DFT results

At the PBEsol level, the band of the Si-O stretch of O bonded to Hf and Si (mixed with the Hf-O stretch of O bonded to Hf and Si; one mode per cell) at the reacting site before the step O-HfCl2(OH)* + H2O → O-HfCl(OH)2* + HCl (earlier: HfCl4 binds at O-H and loses Cl as HCl, then H2O replaces the grafted group's Cl with OH, releasing HCl) on hydroxylated (101) face of α-cristobalite SiO2 with 4.9 OH nm⁻² present as single silanols (1.6 nm² supercell) (remark: not checked against measurements) shows an IR intensity per cell with the field normal to the surface of 7.7 km/mol.